{"formula": "aqueous cleavage of the Si-O bond of Si(OH)3-OC(O)CH3 (a cluster model of deposited SiO2) by HF with H3O⁺", "case": "reactants plus 3 explicit H2O, preformed etchant complex conc. 1 M, associative mechanism", "xc": "PBE0-D3(BJ)/SMD//B3LYP-D4", "remark": "this method missed its lab check", "Gibbs energy of the reactant complex relative to the separated reactants (25 °C) [kJ/mol]": 18.2, "Gibbs energy of the first transition state relative to the separated reactants (Si-F forms and H transfer, 25 °C) [kJ/mol]": 48.4, "Gibbs energy of the intermediate relative to the separated reactants (adduct, 25 °C) [kJ/mol]": 12.7, "Gibbs energy of the product complex relative to the separated reactants (25 °C) [kJ/mol]": -17.2}
{"formula": "the aqueous cleavage of the Sn-O bond of Sn(OH)3-OSn(OH)3 (a cluster model of SnO2) by water", "case": "4 further explicit waters, in pure water, hydrolysis", "xc": "ωB97M-V/C-PCM//B3LYP-D4", "remark": "this method missed its lab check; includes the metal's uptake of water; the metal may hold too few waters; forms with a further bridge, which can be much lower, were left out", "Gibbs energy of the reactant complex relative to the separated reactants (25 °C) [kJ/mol]": -110.1, "Gibbs energy of the transition state relative to the separated reactants (Sn-O breaks and H transfer, 25 °C) [kJ/mol]": -61.5, "Gibbs energy of the product complex relative to the separated reactants (25 °C) [kJ/mol]": -81.4}
{"formula": "aqueous Si-N bond scission in Si(OSiH3)(NH2)2-NHSiH3, a silicon oxynitride cluster, by HF in the presence of HCl", "case": "reactants plus 3 explicit H2O, preformed etchant complex conc. 1 M, associative mechanism", "xc": "ωB97M-V/SMD//B3LYP-D4", "remark": "this method missed its lab check", "Gibbs energy of the reactant complex relative to the separated reactants (25 °C) [kJ/mol]": -30.2, "Gibbs energy of the first transition state relative to the separated reactants (Si-F forms and 4 H transfers, 25 °C) [kJ/mol]": -12.2, "Gibbs energy of the first intermediate relative to the separated reactants (adduct, 25 °C) [kJ/mol]": -97.8, "Gibbs energy of the second transition state relative to the separated reactants (Si-O forms, 25 °C) [kJ/mol]": -68.9, "Gibbs energy of the second intermediate relative to the separated reactants (adduct, 25 °C) [kJ/mol]": -100.7, "Gibbs energy of the third transition state relative to the separated reactants (3 H transfers, 25 °C) [kJ/mol]": -67.4}
{"formula": "HO2⁻-mediated oxidation of the Si-Si bond of SiH3-SiH3 (cluster model for Si) in water", "case": "1 extra explicit H2O, 1 M etchant, multistep oxidation", "xc": "DLPNO-CCSD(T)/CBS//B3LYP-D4 plus ωB97M-V/SMD solvation", "remark": "this method missed its lab check; with so few waters the separated reactants lie too high, so the etchant seems too reactive", "Gibbs energy of the reactant complex relative to the separated reactants (25 °C) [kJ/mol]": 30.6, "Gibbs energy of the intermediate relative to the separated reactants (with the bond whole, 25 °C) [kJ/mol]": 13.1, "Gibbs energy of the second transition state relative to the separated reactants (Si-O forms, Si-Si breaks and O-O breaks, 25 °C) [kJ/mol]": 30.8, "Gibbs energy of the product complex relative to the separated reactants (25 °C) [kJ/mol]": -515.5}
{"formula": "H2O-mediated scission of the Si-N bond in Si(NH2)2-NH of the Si(NH2)2NH(SiH2NH)3 ring (Si3N4 cluster model) in aqueous solution", "case": "neat H₂O, associative path, 3 added explicit H₂O", "xc": "ωB97M-V/C-PCM//B3LYP-D4", "remark": "this method missed its lab check", "Gibbs energy of the reactant complex relative to the separated reactants (25 °C) [kJ/mol]": 18.7, "Gibbs energy of the first transition state relative to the separated reactants (Si-O forms, 25 °C) [kJ/mol]": 87.9, "Gibbs energy of the first intermediate relative to the separated reactants (adduct, 25 °C) [kJ/mol]": 7.6, "Gibbs energy of the second transition state relative to the separated reactants (H transfer, 25 °C) [kJ/mol]": 60.1, "Gibbs energy of the second intermediate relative to the separated reactants (adduct, 25 °C) [kJ/mol]": 55.3, "Gibbs energy of the third intermediate relative to the separated reactants (adduct, 25 °C) [kJ/mol]": 38.6}
{"formula": "water attack on cluster-modeled In2O3 (In(OH)2(H2O)-OIn(OH)2(H2O)) with In-O bond rupture in aqueous solution", "case": "hydrolysis in pure H₂O, 3 explicit waters in addition to the reactants", "xc": "PBE0-D3(BJ)/SMD//B3LYP-D4", "remark": "this method missed its lab check; includes the metal's uptake of water; the metal may hold too few waters; forms with a further bridge, which can be much lower, were left out", "Gibbs energy of the reactant complex relative to the separated reactants (25 °C) [kJ/mol]": -37.4, "Gibbs energy of the transition state relative to the separated reactants (In-O breaks, 25 °C) [kJ/mol]": -12.3, "Gibbs energy of the product complex relative to the separated reactants (25 °C) [kJ/mol]": -20.9}
{"formula": "Si–O bond-breaking step in the wet etching of SiO2 (modeled by the SiF3-OSi(OH)3 cluster) by CH3COOH(aq)", "case": "plus 3 explicit H2O, etchant conc. 1 M, proceeding associatively", "xc": "ωB97M-V/SMD//B3LYP-D4", "remark": "this method missed its lab check", "Gibbs energy of the reactant complex relative to the separated reactants (25 °C) [kJ/mol]": 12.3, "Gibbs energy of the first transition state relative to the separated reactants (Si-O forms, 25 °C) [kJ/mol]": 16.2, "Gibbs energy of the first intermediate relative to the separated reactants (adduct, 25 °C) [kJ/mol]": 15.5, "Gibbs energy of the second transition state relative to the separated reactants (Si-O forms, 25 °C) [kJ/mol]": 40.5, "Gibbs energy of the second intermediate relative to the separated reactants (adduct, 25 °C) [kJ/mol]": 17.2, "Gibbs energy of the third transition state relative to the separated reactants (Si-O breaks and H transfer, 25 °C) [kJ/mol]": 48.8}
{"formula": "Al–N bond cleavage in AlF2(H2O)-NHAl(OH)2(H2O) (a cluster model of AlN) by H3PO4 in aqueous solution", "case": "3 additional explicit water molecules, 1 M etchant, pathway in which the metal first binds the incoming group", "xc": "r²SCAN-D4/SMD//B3LYP-D4", "remark": "this method missed its lab check; includes the metal's uptake of water; the metal may hold too few waters; forms with a further bridge, which can be much lower, were left out", "Gibbs energy of the reactant complex relative to the separated reactants (25 °C) [kJ/mol]": -44.7, "Gibbs energy of the first transition state relative to the separated reactants (Al-O forms, 25 °C) [kJ/mol]": -20.1, "Gibbs energy of the intermediate relative to the separated reactants (with the bond whole and a new group other than water on the metal, 25 °C) [kJ/mol]": -59.4, "Gibbs energy of the product complex relative to the separated reactants (25 °C) [kJ/mol]": -119.9}
{"formula": "the aqueous cleavage of the Si-C bond of SiF3-CH2NH2 (a cluster model of a low-k film, as made or after a plasma) by acid hydrolysis with H3O⁺", "case": "3 further explicit waters, etchant at 1 mol/L, associative path", "xc": "ωB97M-V/SMD//B3LYP-D4", "remark": "this method missed its lab check", "Gibbs energy of the reactant complex relative to the separated reactants (25 °C) [kJ/mol]": -14.8, "Gibbs energy of the first transition state relative to the separated reactants (2 Si-O bonds form, 25 °C) [kJ/mol]": 0.3, "Gibbs energy of the intermediate relative to the separated reactants (adduct, 25 °C) [kJ/mol]": -34.4, "Gibbs energy of the second transition state relative to the separated reactants (Si-C breaks and H transfer, 25 °C) [kJ/mol]": 84.4, "Gibbs energy of the product complex relative to the separated reactants (25 °C) [kJ/mol]": -138.7}
{"formula": "aqueous cleavage of the Si-Si bond of Si(NH2)3-SiH3 (a cluster model of silicon-rich nitride) by water", "case": "neat H₂O, associative path, 3 added explicit H₂O", "xc": "PBE0-D3(BJ)/SMD//B3LYP-D4", "remark": "this method missed its lab check", "Gibbs energy of the reactant complex relative to the separated reactants (25 °C) [kJ/mol]": 3.9, "Gibbs energy of the first transition state relative to the separated reactants (Si-O forms and H transfer, 25 °C) [kJ/mol]": 70.2, "Gibbs energy of the first intermediate relative to the separated reactants (adduct, 25 °C) [kJ/mol]": -9.9, "Gibbs energy of the second transition state relative to the separated reactants (Si-Si breaks, 25 °C) [kJ/mol]": 40.2, "Gibbs energy of the second intermediate relative to the separated reactants (with the bond broken and a new group on the center, 25 °C) [kJ/mol]": 16.3, "Gibbs energy of the third transition state relative to the separated reactants (H transfer, 25 °C) [kJ/mol]": 23.0}
{"formula": "H2F3⁻ attack on Si(OH)F2-OH in aqueous solution with Si–O bond cleavage", "case": "plus 3 explicit H2O, etchant conc. 1 M, proceeding associatively", "xc": "r²SCAN-D4/SMD//B3LYP-D4", "remark": "this method missed its lab check", "Gibbs energy of the reactant complex relative to the separated reactants (25 °C) [kJ/mol]": -4.2, "Gibbs energy of the first transition state relative to the separated reactants (Si-F forms and H transfer, 25 °C) [kJ/mol]": 15.3, "Gibbs energy of the first intermediate relative to the separated reactants (adduct, 25 °C) [kJ/mol]": -17.1, "Gibbs energy of the second transition state relative to the separated reactants (H transfer, 25 °C) [kJ/mol]": 0.6, "Gibbs energy of the second intermediate relative to the separated reactants (adduct, 25 °C) [kJ/mol]": -7.2, "Gibbs energy of the third transition state relative to the separated reactants (Si-O breaks, 25 °C) [kJ/mol]": 13.9}
{"formula": "water attack on cluster-modeled ZnSe (Zn(OH)(H2O)2-SeH) with Zn-Se bond rupture in aqueous solution", "case": "hydrolysis in pure H₂O, 3 explicit waters in addition to the reactants", "xc": "PBE0-D3(BJ)/SMD//B3LYP-D4", "remark": "this method missed its lab check; includes the metal's uptake of water; the metal may hold too few waters", "Gibbs energy of the reactant complex relative to the separated reactants (25 °C) [kJ/mol]": -17.5, "Gibbs energy of the transition state relative to the separated reactants (Zn-Se breaks, 25 °C) [kJ/mol]": 35.3, "Gibbs energy of the product complex relative to the separated reactants (25 °C) [kJ/mol]": 39.9}
{"formula": "F⁻-induced Sn–O bond scission in the SnO model cluster Sn(OH)-OSnOH in water", "case": "3 additional explicit water molecules, 1 M etchant, pathway in which the metal first binds the incoming group", "xc": "LC-ωPBE-D3(BJ)/SMD//B3LYP-D4", "remark": "this method missed its lab check; includes the metal's uptake of water; the metal may hold too few waters; forms with a further bridge, which can be much lower, were left out", "Gibbs energy of the reactant complex relative to the separated reactants (25 °C) [kJ/mol]": -54.1, "Gibbs energy of the first transition state relative to the separated reactants (Sn-F forms, 25 °C) [kJ/mol]": -31.5, "Gibbs energy of the intermediate relative to the separated reactants (with the bond whole and a new group other than water on the metal, 25 °C) [kJ/mol]": -77.5, "Gibbs energy of the second transition state relative to the separated reactants (Sn-O breaks, 25 °C) [kJ/mol]": -47.3, "Gibbs energy of the product complex relative to the separated reactants (25 °C) [kJ/mol]": -53.1}
{"formula": "cleavage of the Si–O bond by aqueous HF2⁻ in the Si(OH)3-OSi(OH)2F cluster model of SiO2", "case": "plus 3 explicit H2O, etchant conc. 1 M, proceeding associatively", "xc": "LC-ωPBE-D3(BJ)/SMD//B3LYP-D4", "remark": "this method missed its lab check", "Gibbs energy of the reactant complex relative to the separated reactants (25 °C) [kJ/mol]": -1.9, "Gibbs energy of the first transition state relative to the separated reactants (Si-F forms, 25 °C) [kJ/mol]": 50.8, "Gibbs energy of the intermediate relative to the separated reactants (adduct, 25 °C) [kJ/mol]": 19.3, "Gibbs energy of the second transition state relative to the separated reactants (Si-O breaks and H transfer, 25 °C) [kJ/mol]": 31.3, "Gibbs energy of the product complex relative to the separated reactants (25 °C) [kJ/mol]": 8.2}
{"formula": "water attack on the SiN_x model cluster Si(NH2)3-NH2 in the aqueous phase with rupture of the Si–N bond", "case": "no further explicit solvent waters, etchant at 1 M, associative pathway", "xc": "LC-ωPBE-D3(BJ)/SMD//B3LYP-D4", "remark": "this method missed its lab check", "Gibbs energy of the reactant complex relative to the separated reactants (25 °C) [kJ/mol]": 4.2, "Gibbs energy of the first transition state relative to the separated reactants (Si-O forms and H transfer, 25 °C) [kJ/mol]": 99.3, "Gibbs energy of the intermediate relative to the separated reactants (adduct, 25 °C) [kJ/mol]": 1.6, "Gibbs energy of the second transition state relative to the separated reactants (Si-N breaks, 25 °C) [kJ/mol]": 6.4, "Gibbs energy of the product complex relative to the separated reactants (25 °C) [kJ/mol]": -37.6}
{"formula": "cleavage of the Ga–Sb bond by aqueous OH⁻ in the GaCl2(H2O)-SbH2 cluster model of GaSb", "case": "3 extra explicit H2O, [etchant] = 1 M, hydrolysis pathway", "xc": "PBE0-D3(BJ)/SMD//B3LYP-D4", "remark": "this method missed its lab check; includes the metal's uptake of water; the metal may hold too few waters", "Gibbs energy of the reactant complex relative to the separated reactants (25 °C) [kJ/mol]": -61.9, "Gibbs energy of the first transition state relative to the separated reactants (Ga-O forms and Ga-Sb breaks, 25 °C) [kJ/mol]": 36.9, "Gibbs energy of the intermediate relative to the separated reactants (with the bond broken and no new group other than water on the metal, 25 °C) [kJ/mol]": 19.4, "Gibbs energy of the second transition state relative to the separated reactants (H transfer, 25 °C) [kJ/mol]": 24.8, "Gibbs energy of the product complex relative to the separated reactants (25 °C) [kJ/mol]": -38.1}
{"formula": "wet chemical oxidation of the Ge-Si bond in SiGe (cluster model Ge(SiH3)(OH)2-SiH3) by aqueous H2O2", "case": "multi-step oxidation in 1 M etchant, no added explicit water molecules", "xc": "DLPNO-CCSD(T)/CBS//B3LYP-D4 plus ωB97M-V/SMD solvation", "remark": "this method missed its lab check", "Gibbs energy of the reactant complex relative to the separated reactants (25 °C) [kJ/mol]": 21.1, "Gibbs energy of the first transition state relative to the separated reactants (Ge-O forms and H transfer, 25 °C) [kJ/mol]": 121.4, "Gibbs energy of the first intermediate relative to the separated reactants (adduct, 25 °C) [kJ/mol]": 100.1, "Gibbs energy of the second transition state relative to the separated reactants (Si-O forms and Ge-O breaks, 25 °C) [kJ/mol]": 118.8, "Gibbs energy of the second intermediate relative to the separated reactants (with the bond whole, 25 °C) [kJ/mol]": 100.9, "Gibbs energy of the third transition state relative to the separated reactants (Ge-Si breaks, 25 °C) [kJ/mol]": 107.0}
{"formula": "the aqueous cleavage of the Si-O bond of Si(OSiH3)2F-OSiH3 (a cluster model of SiO2) by H3PO4 with H3O⁺", "case": "3 further explicit waters, etchant at 1 mol/L, its parts already together, associative path", "xc": "ωB97M-V/C-PCM//B3LYP-D4", "remark": "this method missed its lab check", "Gibbs energy of the reactant complex relative to the separated reactants (25 °C) [kJ/mol]": 37.7, "Gibbs energy of the first transition state relative to the separated reactants (Si-O forms, 25 °C) [kJ/mol]": 77.0, "Gibbs energy of the first intermediate relative to the separated reactants (adduct, 25 °C) [kJ/mol]": 75.1, "Gibbs energy of the second transition state relative to the separated reactants (H transfer, 25 °C) [kJ/mol]": 69.9, "Gibbs energy of the third transition state relative to the separated reactants (Si-O breaks, 25 °C) [kJ/mol]": 80.3}
{"formula": "Zn-O bond-breaking reaction between HCl and Zn(OH)(H2O)2-OGa(OH)2(H2O) in water (model cluster for oxides of In, Ga, Zn or Sn, including IGZO and ITO)", "case": "explicit solvation by 3 extra waters, 1 molar etchant in preassociated form, bond from metal to entering group formed first", "xc": "ωB97M-V/SMD//B3LYP-D4", "remark": "this method missed its lab check; includes the metal's uptake of water; the metal may hold too few waters; forms with a further bridge, which can be much lower, were left out", "Gibbs energy of the reactant complex relative to the separated reactants (25 °C) [kJ/mol]": -76.1}
{"formula": "the aqueous cleavage of the Mo-O bond of MoO2(OH)-OMoO2OH (a cluster model of MoO3) by OH⁻", "case": "2 further explicit waters, etchant at 1 mol/L, hydrolysis", "xc": "ωB97M-V/SMD//B3LYP-D4", "remark": "this method missed its lab check; includes the metal's uptake of water; the metal may hold too few waters; forms with a further bridge, which can be much lower, were left out", "Gibbs energy of the reactant complex relative to the separated reactants (25 °C) [kJ/mol]": -98.9, "Gibbs energy of the transition state relative to the separated reactants (Mo-O breaks, 25 °C) [kJ/mol]": -73.1, "Gibbs energy of the product complex relative to the separated reactants (25 °C) [kJ/mol]": -83.9}
{"formula": "breaking of the Si-Si bond in Si(NH2)3-SiH3 by HF2⁻ in water (silicon-rich nitride modelled as a cluster)", "case": "plus 3 explicit H2O, etchant conc. 1 M, proceeding associatively", "xc": "PBE0-D3(BJ)/SMD//B3LYP-D4", "remark": "this method missed its lab check", "Gibbs energy of the reactant complex relative to the separated reactants (25 °C) [kJ/mol]": 18.6, "Gibbs energy of the first transition state relative to the separated reactants (Si-F forms, 25 °C) [kJ/mol]": 35.2, "Gibbs energy of the first intermediate relative to the separated reactants (adduct, 25 °C) [kJ/mol]": -18.9, "Gibbs energy of the second transition state relative to the separated reactants (Si-F forms, 25 °C) [kJ/mol]": 50.5, "Gibbs energy of the second intermediate relative to the separated reactants (adduct, 25 °C) [kJ/mol]": 14.5, "Gibbs energy of the third transition state relative to the separated reactants (Si-Si breaks, 25 °C) [kJ/mol]": 38.4}
{"formula": "aqueous cleavage of the Si-O bond of Si(OH)3-OGe(OH)3 (a cluster model of SiGe's oxide) by HO2⁻ (keeping its O-O bond)", "case": "plus 3 explicit H2O, etchant conc. 1 M, proceeding associatively", "xc": "ωB97M-V/C-PCM//B3LYP-D4", "remark": "this method missed its lab check", "Gibbs energy of the reactant complex relative to the separated reactants (25 °C) [kJ/mol]": -26.5, "Gibbs energy of the first transition state relative to the separated reactants (Si-O forms, 25 °C) [kJ/mol]": 2.1, "Gibbs energy of the intermediate relative to the separated reactants (adduct, 25 °C) [kJ/mol]": -6.3, "Gibbs energy of the second transition state relative to the separated reactants (Si-O breaks, 25 °C) [kJ/mol]": 27.6, "Gibbs energy of the product complex relative to the separated reactants (25 °C) [kJ/mol]": -12.5}
{"formula": "the aqueous oxidation of the Ge-H bond of Ge(GeH3)3-H (a cluster model of germanium) by H2O2 with HCl", "case": "3 further explicit waters, etchant at 1 mol/L, its parts already together, one-step oxidation", "xc": "LC-ωPBE-D3(BJ)/SMD//B3LYP-D4", "remark": "this method missed its lab check", "Gibbs energy of the reactant complex relative to the separated reactants (25 °C) [kJ/mol]": 28.4, "Gibbs energy of the transition state relative to the separated reactants (Ge-O forms, H-O forms, Ge-H breaks and O-O breaks, 25 °C) [kJ/mol]": 142.1, "Gibbs energy of the product complex relative to the separated reactants (25 °C) [kJ/mol]": -356.1}
{"formula": "the aqueous cleavage of the Si-O bond of Si(OH)3-OSi(OH)3 (a cluster model of SiO2) by acid hydrolysis with H3O⁺", "case": "6 further explicit waters, etchant at 1 mol/L, associative path", "xc": "ωB97M-V/SMD//B3LYP-D4", "remark": "this method missed its lab check; probably too high, as the hydronium must stay beside the bond", "Gibbs energy of the reactant complex relative to the separated reactants (25 °C) [kJ/mol]": 10.1, "Gibbs energy of the intermediate relative to the separated reactants (adduct, 25 °C) [kJ/mol]": 55.4, "Gibbs energy of the second transition state relative to the separated reactants (Si-O breaks and 2 H transfers, 25 °C) [kJ/mol]": 75.9, "Gibbs energy of the product complex relative to the separated reactants (25 °C) [kJ/mol]": 29.6}
{"formula": "oxidation of the Si–H bond in SiH(OH)2-H by H2O2 in aqueous solution", "case": "single-step oxidation in 1 M etchant, 3 extra water molecules treated explicitly", "xc": "DLPNO-CCSD(T)/CBS//B3LYP-D4 plus ωB97M-V/SMD solvation", "remark": "this method missed its lab check", "Gibbs energy of the reactant complex relative to the separated reactants (25 °C) [kJ/mol]": 24.8, "Gibbs energy of the transition state relative to the separated reactants (Si-O forms, H-O forms, Si-H breaks and O-O breaks, 25 °C) [kJ/mol]": 121.0, "Gibbs energy of the product complex relative to the separated reactants (25 °C) [kJ/mol]": -445.5}
{"formula": "the aqueous cleavage of the Si-H bond of Si(CH3)3-H (a cluster model of hydrogen-rich SiC or SiCO) by F⁻", "case": "3 further explicit waters, etchant at 1 mol/L, associative path", "xc": "ωB97M-V/SMD//B3LYP-D4", "remark": "this method missed its lab check", "Gibbs energy of the reactant complex relative to the separated reactants (25 °C) [kJ/mol]": 26.7, "Gibbs energy of the first transition state relative to the separated reactants (Si-F forms, 25 °C) [kJ/mol]": 100.5, "Gibbs energy of the first intermediate relative to the separated reactants (adduct, 25 °C) [kJ/mol]": 96.1, "Gibbs energy of the second transition state relative to the separated reactants (Si-H breaks, 25 °C) [kJ/mol]": 104.5, "Gibbs energy of the second intermediate relative to the separated reactants (with the bond broken and a new group on the center, 25 °C) [kJ/mol]": 78.1, "Gibbs energy of the third transition state relative to the separated reactants (H transfer, 25 °C) [kJ/mol]": 92.3}
{"formula": "H3PO4-assisted hydrolysis of the Si–O bond in Si(CH3)F2-OSiH3 (a low-k organosilicate cluster model) in aqueous solution", "case": "plus 3 explicit H2O, etchant conc. 1 M, proceeding associatively", "xc": "ωB97M-V/SMD//B3LYP-D4", "remark": "this method missed its lab check", "Gibbs energy of the reactant complex relative to the separated reactants (25 °C) [kJ/mol]": 25.3, "Gibbs energy of the first transition state relative to the separated reactants (Si-O forms, 25 °C) [kJ/mol]": 55.2, "Gibbs energy of the first intermediate relative to the separated reactants (adduct, 25 °C) [kJ/mol]": 50.9, "Gibbs energy of the second intermediate relative to the separated reactants (adduct, 25 °C) [kJ/mol]": 60.4, "Gibbs energy of the third transition state relative to the separated reactants (Si-O breaks and H transfer, 25 °C) [kJ/mol]": 61.1, "Gibbs energy of the product complex relative to the separated reactants (25 °C) [kJ/mol]": 37.1}
{"formula": "solution-phase Si-Si bond oxidation of Si(SiH3)F2-SiH3 (Si cluster model, oxidizer: H2O2, solvent: water)", "case": "etchant 1 mol/L, concerted oxidation, no added explicit water molecules", "xc": "PBE0-D3(BJ)/SMD//B3LYP-D4", "remark": "this method missed its lab check", "Gibbs energy of the reactant complex relative to the separated reactants (25 °C) [kJ/mol]": 26.7, "Gibbs energy of the product complex relative to the separated reactants (25 °C) [kJ/mol]": -506.3}
{"formula": "the aqueous cleavage of the Cd-Te bond of Cd(OH)(H2O)2-TeH (a cluster model of CdTe) by HF", "case": "3 further explicit waters, etchant at 1 mol/L, a path on which the metal first binds the new group", "xc": "ωB97M-V/C-PCM//B3LYP-D4", "remark": "this method missed its lab check; a structure keeps a stray imaginary mode; includes the metal's uptake of water; the metal may hold too few waters", "Gibbs energy of the reactant complex relative to the separated reactants (25 °C) [kJ/mol]": -52.8, "Gibbs energy of the first transition state relative to the separated reactants (Cd-F forms, 25 °C) [kJ/mol]": -39.7, "Gibbs energy of the intermediate relative to the separated reactants (with the bond whole and a new group other than water on the metal, 25 °C) [kJ/mol]": -50.9, "Gibbs energy of the second transition state relative to the separated reactants (Cd-O forms and Cd-Te breaks, 25 °C) [kJ/mol]": 16.8, "Gibbs energy of the product complex relative to the separated reactants (25 °C) [kJ/mol]": 4.4}
{"formula": "the aqueous oxidation of the Si-Ge bond of SiH(GeH3)2-GeH3 (a cluster model of SiGe) by ClO⁻", "case": "3 further explicit waters, etchant at 1 mol/L, multistep oxidation", "xc": "ωB97M-V/SMD//B3LYP-D4", "remark": "this method missed its lab check", "Gibbs energy of the reactant complex relative to the separated reactants (25 °C) [kJ/mol]": 27.5, "Gibbs energy of the first transition state relative to the separated reactants (Si-O forms, 25 °C) [kJ/mol]": 46.8, "Gibbs energy of the intermediate relative to the separated reactants (adduct, 25 °C) [kJ/mol]": 44.5, "Gibbs energy of the second transition state relative to the separated reactants (Ge-O forms, Si-Ge breaks and O-Cl breaks, 25 °C) [kJ/mol]": 65.6, "Gibbs energy of the product complex relative to the separated reactants (25 °C) [kJ/mol]": -367.7}
{"formula": "the aqueous cleavage of the Hf-N bond of Hf(OH)3-NH2 (a cluster model of the oxidised surface of a nitride of Hf) by H2O2 (keeping its O-O bond)", "case": "3 further explicit waters, etchant at 1 mol/L, a path on which the metal first binds the new group", "xc": "ωB97M-V/SMD//B3LYP-D4", "remark": "this method missed its lab check; includes the metal's uptake of water; the metal may hold too few waters", "Gibbs energy of the reactant complex relative to the separated reactants (25 °C) [kJ/mol]": -123.5, "Gibbs energy of the first transition state relative to the separated reactants (Hf-O forms, 25 °C) [kJ/mol]": -88.7, "Gibbs energy of the first intermediate relative to the separated reactants (with the bond whole and a new group other than water on the metal, 25 °C) [kJ/mol]": -107.9, "Gibbs energy of the second transition state relative to the separated reactants (2 H transfers, 25 °C) [kJ/mol]": -83.1, "Gibbs energy of the second intermediate relative to the separated reactants (with the bond whole and a new group other than water on the metal, 25 °C) [kJ/mol]": -125.7, "Gibbs energy of the third transition state relative to the separated reactants (2 H transfers, 25 °C) [kJ/mol]": -105.5}
{"formula": "splitting in aqueous solution, by the F⁻ anion with the NH4⁺ cation, of the Si–N bond in the Si(NHSiH3)(NH2)2-NH2 cluster used to model silicon nitride", "case": "reactants plus 3 explicit H2O, preformed etchant complex conc. 1 M, associative mechanism", "xc": "PBE0-D3(BJ)/SMD//B3LYP-D4", "remark": "this method missed its lab check", "Gibbs energy of the reactant complex relative to the separated reactants (25 °C) [kJ/mol]": 20.0, "Gibbs energy of the first transition state relative to the separated reactants (Si-F forms, 25 °C) [kJ/mol]": 43.0, "Gibbs energy of the intermediate relative to the separated reactants (adduct, 25 °C) [kJ/mol]": -18.6, "Gibbs energy of the second transition state relative to the separated reactants (Si-N breaks, 25 °C) [kJ/mol]": 7.2, "Gibbs energy of the product complex relative to the separated reactants (25 °C) [kJ/mol]": -54.7}